Calculated properties

amorphous Ga2O3, O atom (neighbours Ga at 1.86 Å (which has 4 O), Ga at 1.88 Å (5 O), Ga at 1.95 Å (5 O)), defect-free, quenched sample 6, 1 eV broadening, energy scale calibrated to ZnO's measured peak
functional: LAK with a full core hole on r²SCAN geometries
remark: not checked against measurements; a learned potential made the glass
O K-edge absorption intensity at the top of peak 1 of 3 (as a cross section): 1.18 Mb
peak absorption cross section at the oxygen K edge (2nd peak out of 3): 1.01 Mb
O K-edge XAS peak height (absolute cross section, 3rd of 3 peaks): 0.58 Mb

amorphous gallium zinc oxide with an atomic Ga:Zn ratio of 1:2, O atom (neighbours Ga at 1.86 Å (which has 4 O), Ga at 1.87 Å (4 O), Zn at 1.96 Å (4 O)), pristine structure from quench run 5, 1 eV line broadening, absolute energy scale set by the measured peak of ZnO
functional: r²SCAN with a full core hole
remark: not checked against measurements; a learned potential made the glass
O K-edge absorption intensity at the top of peak 1 of 2 (as a cross section): 1.05 Mb
peak absorption cross section at the oxygen K edge (2nd peak out of 2): 1.14 Mb

amorphous In-Ga-Zn oxide (In:Ga:Zn = 2:1:3), O atom (neighbours Ga at 1.87 Å (which has 4 O), Ga at 1.92 Å (4 O), Zn at 2.00 Å (4 O); 1.8 Å from the defect) at an O vacancy (charge +2; the missing O was bonded to 1 In, 1 Ga and 2 Zn; nearest metals Zn at 2.2 Å, Ga at 2.3 Å, Zn at 2.4 Å, In at 2.6 Å and Zn at 3.4 Å), 1 eV broadening, energy scale calibrated to ZnO's measured peak
functional: LAK with a full core hole on r²SCAN geometries
remark: not checked against measurements; a learned potential made the glass
O K-edge absorption intensity at the top of peak 1 of 2 (as a cross section): 1.12 Mb
peak absorption cross section at the oxygen K edge (2nd peak out of 2): 0.65 Mb

amorphous indium gallium oxide with an atomic In:Ga ratio of 2:1, O atom (neighbours In at 2.13 Å (which has 6 O), In at 2.13 Å (6 O), In at 2.14 Å (5 O), In at 2.45 Å (6 O)), pristine structure from quench run 7, 1 eV line broadening, absolute energy scale set by the measured peak of ZnO
functional: r²SCAN with half a core hole
remark: not checked against measurements; a learned potential made the glass
O K-edge absorption intensity at the top of peak 1 of 3 (as a cross section): 1.15 Mb
peak absorption cross section at the oxygen K edge (2nd peak out of 3): 0.95 Mb
O K-edge XAS peak height (absolute cross section, 3rd of 3 peaks): 0.45 Mb

amorphous indium gallium oxide with an atomic In:Ga ratio of 1:2, O atom (neighbours Ga at 1.85 Å (which has 4 O), Ga at 1.89 Å (5 O), In at 2.28 Å (6 O)), pristine structure from quench run 1, 1 eV line broadening, absolute energy scale set by the measured peak of ZnO
functional: r²SCAN with half a core hole
remark: not checked against measurements; a learned potential made the glass
O K-edge absorption intensity at the top of peak 1 of 3 (as a cross section): 0.99 Mb
peak absorption cross section at the oxygen K edge (2nd peak out of 3): 1.13 Mb
O K-edge XAS peak height (absolute cross section, 3rd of 3 peaks): 0.80 Mb

a-InGaZnO4 obtained at a quenching rate of 270 K ps⁻¹, O atom (neighbours Ga at 1.87 Å (which has 4 O), Zn at 2.06 Å (4 O), Ga at 2.18 Å (5 O), In at 2.23 Å (5 O)), pristine structure from quench run 5, 1 eV line broadening, absolute energy scale set by the measured peak of ZnO
functional: r²SCAN with half a core hole
remark: not checked against measurements; a learned potential made the glass
O K-edge absorption intensity at the top of peak 1 of 2 (as a cross section): 1.33 Mb
peak absorption cross section at the oxygen K edge (2nd peak out of 2): 1.03 Mb

amorphous oxide with a metal composition of In:Ga:Zn = 1:4:1, O atom (neighbours Ga at 1.83 Å (which has 4 O), Ga at 1.92 Å (5 O), Ga at 1.98 Å (5 O)), pristine structure from quench run 1, 1 eV line broadening, absolute energy scale set by the measured peak of ZnO
functional: r²SCAN with a full core hole
remark: not checked against measurements; a learned potential made the glass
O K-edge absorption intensity at the top of peak 1 of 4 (as a cross section): 0.96 Mb
peak absorption cross section at the oxygen K edge (2nd peak out of 4): 0.89 Mb
O K-edge XAS peak height (absolute cross section, 3rd of 4 peaks): 0.58 Mb
O K-edge XAS intensity at the top of peak 4 of 4 (as a cross section): 0.46 Mb

amorphous In-Zn oxide (In:Zn = 2:1), O atom (neighbours Zn at 1.99 Å (which has 4 O), In at 2.09 Å (6 O), In at 2.11 Å (4 O), In at 2.22 Å (6 O); 3.51 Å from the defect) at an O vacancy (charge 0; the missing O was bonded to 3 In; nearest metals In at 1.7 Å, In at 2.1 Å, In at 3.4 Å, In at 3.6 Å and In at 3.8 Å), 1 eV broadening, energy scale calibrated to ZnO's measured peak
functional: LAK with a full core hole on r²SCAN geometries
remark: not checked against measurements; a learned potential made the glass; it may ionize in a larger cell
O K-edge absorption intensity at the top of peak 1 of 3 (as a cross section): 0.89 Mb
peak absorption cross section at the oxygen K edge (2nd peak out of 3): 0.75 Mb
O K-edge XAS peak height (absolute cross section, 3rd of 3 peaks): 0.47 Mb

amorphous indium zinc oxide with an atomic In:Zn ratio of 1:1, O atom (neighbours Zn at 1.94 Å (which has 4 O), In at 2.13 Å (5 O), In at 2.24 Å (5 O), In at 2.24 Å (6 O)), pristine structure from quench run 6, 1 eV line broadening, absolute energy scale set by the measured peak of ZnO
functional: LAK with a full core hole on r²SCAN geometries
remark: not checked against measurements; a learned potential made the glass
O K-edge absorption intensity at the top of peak 1 of 4 (as a cross section): 1.05 Mb
peak absorption cross section at the oxygen K edge (2nd peak out of 4): 0.64 Mb
O K-edge XAS peak height (absolute cross section, 3rd of 4 peaks): 0.59 Mb
O K-edge XAS intensity at the top of peak 4 of 4 (as a cross section): 0.36 Mb

amorphous In-Ga-Zn oxide (In:Ga:Zn = 10:1:1), O atom (neighbours Ga at 1.86 Å (which has 4 O), In at 2.03 Å (5 O), In at 2.10 Å (6 O)), defect-free, quenched sample 7, 1 eV broadening, energy scale calibrated to ZnO's measured peak
functional: LAK with a full core hole on r²SCAN geometries
remark: not checked against measurements; a learned potential made the glass
O K-edge absorption intensity at the top of peak 1 of 2 (as a cross section): 0.77 Mb
peak absorption cross section at the oxygen K edge (2nd peak out of 2): 1.07 Mb

a-In2O3, O atom (neighbours In at 2.17 Å (which has 5 O), In at 2.18 Å (6 O), In at 2.25 Å (6 O), In at 2.31 Å (7 O)), pristine structure from quench run 6, 1 eV line broadening, absolute energy scale set by the measured peak of ZnO
functional: LAK with a full core hole on r²SCAN geometries
remark: not checked against measurements; a learned potential made the glass
O K-edge absorption intensity at the top of peak 1 of 3 (as a cross section): 1.21 Mb
peak absorption cross section at the oxygen K edge (2nd peak out of 3): 0.76 Mb
O K-edge XAS peak height (absolute cross section, 3rd of 3 peaks): 0.39 Mb

amorphous In-Zn oxide (In:Zn = 1:2), O atom (neighbours Zn at 1.97 Å (which has 4 O), Zn at 2.01 Å (4 O), In at 2.15 Å (6 O), Zn at 2.20 Å (4 O); 3.18 Å from the defect) at an O vacancy (charge 0; the missing O was bonded to 2 In and 2 Zn; nearest metals In at 1.7 Å, Zn at 2.1 Å, Zn at 2.4 Å, In at 2.6 Å and Zn at 3.2 Å), 1 eV broadening, energy scale calibrated to ZnO's measured peak
functional: LAK with a full core hole on r²SCAN geometries
remark: not checked against measurements; a learned potential made the glass; it may ionize in a larger cell
O K-edge absorption intensity at the top of peak 1 of 4 (as a cross section): 0.94 Mb
peak absorption cross section at the oxygen K edge (2nd peak out of 4): 0.63 Mb
O K-edge XAS peak height (absolute cross section, 3rd of 4 peaks): 0.78 Mb
O K-edge XAS intensity at the top of peak 4 of 4 (as a cross section): 0.44 Mb

amorphous gallium zinc oxide with an atomic Ga:Zn ratio of 5:1, O atom (neighbours Ga at 1.81 Å (which has 4 O), Ga at 1.89 Å (5 O), Ga at 2.03 Å (5 O); 2.26 Å from the defect) at an O vacancy (charge +2; the missing O was bonded to 3 Ga; nearest metals Ga at 2.2 Å, Ga at 2.5 Å, Ga at 2.6 Å, Ga at 3.1 Å and Zn at 3.1 Å), 1 eV line broadening, absolute energy scale set by the measured peak of ZnO
functional: r²SCAN with half a core hole
remark: not checked against measurements; a learned potential made the glass
O K-edge absorption intensity at the top of peak 1 of 3 (as a cross section): 1.06 Mb
peak absorption cross section at the oxygen K edge (2nd peak out of 3): 0.92 Mb
O K-edge XAS peak height (absolute cross section, 3rd of 3 peaks): 0.51 Mb

amorphous oxide with a metal composition of In:Ga:Zn = 1:3:6, O atom (neighbours Zn at 1.92 Å (which has 4 O), Zn at 1.94 Å (4 O), In at 2.02 Å (4 O)), pristine structure from quench run 7, 1 eV line broadening, absolute energy scale set by the measured peak of ZnO
functional: r²SCAN with a full core hole
remark: not checked against measurements; a learned potential made the glass
O K-edge absorption intensity at the top of peak 1 of 3 (as a cross section): 0.82 Mb
peak absorption cross section at the oxygen K edge (2nd peak out of 3): 0.89 Mb
O K-edge XAS peak height (absolute cross section, 3rd of 3 peaks): 0.50 Mb

amorphous oxide with a metal composition of In:Ga:Zn = 2:3:1, O atom (neighbours Ga at 1.81 Å (which has 4 O), Ga at 1.86 Å (4 O), In at 2.12 Å (6 O); 2.06 Å from the defect) at an O vacancy (charge +2; the missing O was bonded to 1 In and 2 Ga; nearest metals Ga at 2.3 Å, Ga at 2.4 Å, In at 2.6 Å, Zn at 2.8 Å and Ga at 3.1 Å), 1 eV line broadening, absolute energy scale set by the measured peak of ZnO
functional: r²SCAN with half a core hole
remark: not checked against measurements; a learned potential made the glass; includes a lasting rearrangement of the glass
O K-edge absorption intensity at the top of peak 1 of 3 (as a cross section): 1.31 Mb
peak absorption cross section at the oxygen K edge (2nd peak out of 3): 0.77 Mb
O K-edge XAS peak height (absolute cross section, 3rd of 3 peaks): 0.50 Mb

amorphous oxide with a metal composition of In:Ga:Zn = 1:1:2, O atom (neighbours Ga at 1.91 Å (which has 3 O), Zn at 2.11 Å (4 O), In at 2.12 Å (5 O), In at 2.31 Å (6 O); 2.36 Å from the defect) at an O vacancy (charge 0; the missing O was bonded to 1 In, 1 Ga and 1 Zn; nearest metals Ga at 1.4 Å, In at 1.8 Å, Zn at 2.4 Å, Zn at 3.2 Å and Zn at 3.3 Å), 1 eV line broadening, absolute energy scale set by the measured peak of ZnO
functional: LAK with a full core hole on r²SCAN geometries
remark: not checked against measurements; a learned potential made the glass
O K-edge absorption intensity at the top of peak 1 of 3 (as a cross section): 0.71 Mb
peak absorption cross section at the oxygen K edge (2nd peak out of 3): 1.00 Mb
O K-edge XAS peak height (absolute cross section, 3rd of 3 peaks): 0.82 Mb

amorphous In-Ga oxide (In:Ga = 1:5), O atom (neighbours Ga at 1.85 Å (which has 5 O), In at 2.04 Å (6 O), In at 2.24 Å (6 O)), defect-free, quenched sample 2, 1 eV broadening, energy scale calibrated to ZnO's measured peak
functional: LAK with a full core hole on r²SCAN geometries
remark: not checked against measurements; a learned potential made the glass
O K-edge absorption intensity at the top of peak 1 of 4 (as a cross section): 0.99 Mb
peak absorption cross section at the oxygen K edge (2nd peak out of 4): 0.83 Mb
O K-edge XAS peak height (absolute cross section, 3rd of 4 peaks): 0.75 Mb
O K-edge XAS intensity at the top of peak 4 of 4 (as a cross section): 0.35 Mb

amorphous In-Ga-Zn oxide (In:Ga:Zn = 1:1:4), O atom (neighbours Zn at 1.84 Å (which has 3 O), Zn at 1.96 Å (5 O), In at 2.13 Å (5 O)), defect-free, quenched sample 5, 1 eV broadening, energy scale calibrated to ZnO's measured peak
functional: r²SCAN with half a core hole
remark: not checked against measurements; a learned potential made the glass
O K-edge absorption intensity at the top of peak 1 of 3 (as a cross section): 1.17 Mb
peak absorption cross section at the oxygen K edge (2nd peak out of 3): 0.88 Mb
O K-edge XAS peak height (absolute cross section, 3rd of 3 peaks): 0.45 Mb

amorphous gallium zinc oxide with an atomic Ga:Zn ratio of 2:1, mean spectrum of 8 random O atoms, pristine structure from quench run 4, 1 eV line broadening, absolute energy scale set by the measured peak of ZnO
functional: r²SCAN with a full core hole
remark: not checked against measurements; a learned potential made the glass
O K-edge absorption intensity at the top of peak 1 of 2 (as a cross section): 1.15 Mb
peak absorption cross section at the oxygen K edge (2nd peak out of 2): 0.81 Mb

amorphous gallium zinc oxide with an atomic Ga:Zn ratio of 1:1, O atom (neighbours Ga at 1.86 Å (which has 4 O), Ga at 1.88 Å (4 O), Zn at 2.04 Å (4 O); 3.5 Å from the defect) at an O vacancy (charge 0; the missing O was bonded to 2 Ga and 1 Zn; nearest metals Ga at 1.2 Å, Ga at 1.7 Å, Zn at 2.7 Å, Ga at 3.1 Å and Zn at 3.3 Å), 1 eV line broadening, absolute energy scale set by the measured peak of ZnO
functional: r²SCAN with half a core hole
remark: not checked against measurements; a learned potential made the glass
O K-edge absorption intensity at the top of peak 1 of 3 (as a cross section): 1.19 Mb
peak absorption cross section at the oxygen K edge (2nd peak out of 3): 1.35 Mb
O K-edge XAS peak height (absolute cross section, 3rd of 3 peaks): 0.63 Mb

amorphous oxide with a metal composition of In:Ga:Zn = 1:3:2, O atom (neighbours Ga at 1.85 Å (which has 4 O), Zn at 1.99 Å (4 O), In at 2.10 Å (5 O); 2.66 Å from the defect) at an O vacancy (charge 0; the missing O was bonded to 1 In, 1 Ga and 2 Zn; nearest metals Ga at 1.5 Å, Zn at 1.5 Å, Zn at 2.3 Å, In at 2.7 Å and Ga at 3.4 Å), 1 eV line broadening, absolute energy scale set by the measured peak of ZnO
functional: r²SCAN with a full core hole
remark: not checked against measurements; a learned potential made the glass
O K-edge absorption intensity at the top of peak 1 of 3 (as a cross section): 1.14 Mb
peak absorption cross section at the oxygen K edge (2nd peak out of 3): 0.83 Mb
O K-edge XAS peak height (absolute cross section, 3rd of 3 peaks): 0.78 Mb

amorphous indium gallium oxide with an atomic In:Ga ratio of 1:1, O atom (neighbours Ga at 2.00 Å (which has 5 O), In at 2.09 Å (5 O), In at 2.13 Å (6 O)), pristine structure from quench run 7, 1 eV line broadening, absolute energy scale set by the measured peak of ZnO
functional: r²SCAN with half a core hole
remark: not checked against measurements; a learned potential made the glass
O K-edge absorption intensity at the top of peak 1 of 3 (as a cross section): 0.79 Mb
peak absorption cross section at the oxygen K edge (2nd peak out of 3): 1.23 Mb
O K-edge XAS peak height (absolute cross section, 3rd of 3 peaks): 0.94 Mb

amorphous indium zinc oxide with an atomic In:Zn ratio of 1:3, O atom (of a hydroxyl; neighbours Zn at 2.02 Å (which has 4 O), Zn at 2.06 Å (4 O), In at 2.20 Å (5 O); H at 0.990 Å; 0.99 Å from the defect) at interstitial H (charge +1; as a hydroxyl; nearest metals Zn at 2.4 Å, Zn at 2.4 Å, Zn at 2.6 Å, Zn at 2.6 Å and In at 2.6 Å), 1 eV line broadening, absolute energy scale set by the measured peak of ZnO
functional: r²SCAN with half a core hole
remark: not checked against measurements; a learned potential made the glass
cross-section at the top of the only O K-edge NEXAFS peak: 1.74 Mb

amorphous In-Zn oxide (In:Zn = 5:1), O atom (neighbours In at 2.11 Å (which has 5 O), In at 2.25 Å (6 O), In at 2.30 Å (5 O), In at 2.34 Å (6 O); 2.25 Å from the defect) at an O vacancy (charge +2; the missing O was bonded to 4 In; nearest metals In at 2.3 Å, In at 2.7 Å, In at 2.7 Å, In at 2.8 Å and In at 3.4 Å), 1 eV broadening, energy scale calibrated to ZnO's measured peak
functional: r²SCAN with a full core hole
remark: not checked against measurements; a learned potential made the glass
O K-edge absorption intensity at the top of peak 1 of 2 (as a cross section): 1.38 Mb
peak absorption cross section at the oxygen K edge (2nd peak out of 2): 0.74 Mb

amorphous In-Ga-Zn oxide (In:Ga:Zn = 3:1:1), O atom (neighbours In at 2.05 Å (which has 5 O), In at 2.06 Å (5 O), In at 2.28 Å (6 O)), defect-free, quenched sample 5, 1 eV broadening, energy scale calibrated to ZnO's measured peak
functional: r²SCAN with half a core hole
remark: not checked against measurements; a learned potential made the glass
O K-edge absorption intensity at the top of peak 1 of 3 (as a cross section): 1.07 Mb
peak absorption cross section at the oxygen K edge (2nd peak out of 3): 0.77 Mb
O K-edge XAS peak height (absolute cross section, 3rd of 3 peaks): 0.61 Mb

amorphous oxide with a metal composition of In:Ga:Zn = 3:1:2, O atom (neighbours Ga at 1.87 Å (which has 4 O), Zn at 2.19 Å (4 O), In at 2.31 Å (5 O), In at 2.35 Å (5 O); 2.79 Å from the defect) at an O vacancy (charge +2; the missing O was bonded to 3 In and 1 Zn; nearest metals In at 2.4 Å, In at 2.4 Å, In at 2.4 Å, Zn at 2.9 Å and In at 3.2 Å), 1 eV line broadening, absolute energy scale set by the measured peak of ZnO
functional: r²SCAN with half a core hole
remark: not checked against measurements; a learned potential made the glass
O K-edge absorption intensity at the top of peak 1 of 3 (as a cross section): 1.19 Mb
peak absorption cross section at the oxygen K edge (2nd peak out of 3): 0.59 Mb
O K-edge XAS peak height (absolute cross section, 3rd of 3 peaks): 0.53 Mb

amorphous In-Ga-Zn oxide (In:Ga:Zn = 1:2:1), O atom (neighbours Zn at 1.99 Å (which has 4 O), In at 2.16 Å (6 O), Ga at 2.18 Å (5 O), In at 2.23 Å (6 O)), defect-free, quenched sample 5, 1 eV broadening, energy scale calibrated to ZnO's measured peak
functional: r²SCAN with half a core hole
remark: not checked against measurements; a learned potential made the glass
O K-edge absorption intensity at the top of peak 1 of 3 (as a cross section): 1.12 Mb
peak absorption cross section at the oxygen K edge (2nd peak out of 3): 0.93 Mb
O K-edge XAS peak height (absolute cross section, 3rd of 3 peaks): 0.96 Mb

amorphous oxide with a metal composition of In:Ga:Zn = 5:1:6, O atom (of a hydroxyl; neighbours In at 2.24 Å (which has 6 O), In at 2.25 Å (5 O), Zn at 2.27 Å (5 O); H at 0.970 Å; 0.97 Å from the defect) at interstitial H (charge +1; as a hydroxyl; nearest metals In at 2.6 Å, In at 2.6 Å, Zn at 2.7 Å, Zn at 2.7 Å and In at 3.0 Å), 1 eV line broadening, absolute energy scale set by the measured peak of ZnO
functional: LAK with a full core hole on r²SCAN geometries
remark: not checked against measurements; a learned potential made the glass
O K-edge absorption intensity at the top of peak 1 of 3 (as a cross section): 1.49 Mb
peak absorption cross section at the oxygen K edge (2nd peak out of 3): 1.00 Mb
O K-edge XAS peak height (absolute cross section, 3rd of 3 peaks): 0.53 Mb

amorphous oxide with a metal composition of In:Ga:Zn = 4:1:1, O atom (of a hydroxyl; neighbours Zn at 2.06 Å (which has 4 O), Zn at 2.15 Å (4 O), In at 2.25 Å (6 O); H at 0.973 Å; 0.97 Å from the defect) at interstitial H (charge +1; as a hydroxyl; nearest metals Zn at 2.4 Å, Zn at 2.5 Å, In at 2.6 Å, Ga at 2.6 Å and Ga at 2.8 Å), 1 eV line broadening, absolute energy scale set by the measured peak of ZnO
functional: r²SCAN with a full core hole
remark: not checked against measurements; a learned potential made the glass
O K-edge absorption intensity at the top of peak 1 of 2 (as a cross section): 1.60 Mb
peak absorption cross section at the oxygen K edge (2nd peak out of 2): 1.10 Mb

amorphous In-Ga-Zn oxide (In:Ga:Zn = 3:2:1), O atom (of a hydroxyl; neighbours Zn at 2.08 Å (which has 4 O), In at 2.15 Å (6 O), In at 2.32 Å (6 O); H at 0.999 Å; 1.0 Å from the defect) at interstitial H (charge +1; as a hydroxyl; nearest metals In at 2.5 Å, Zn at 2.5 Å, Zn at 2.8 Å, In at 2.9 Å and In at 3.0 Å), 1 eV broadening, energy scale calibrated to ZnO's measured peak
functional: LAK with a full core hole on r²SCAN geometries
remark: not checked against measurements; a learned potential made the glass
O K-edge absorption intensity at the top of peak 1 of 3 (as a cross section): 0.72 Mb
peak absorption cross section at the oxygen K edge (2nd peak out of 3): 1.48 Mb
O K-edge XAS peak height (absolute cross section, 3rd of 3 peaks): 0.46 Mb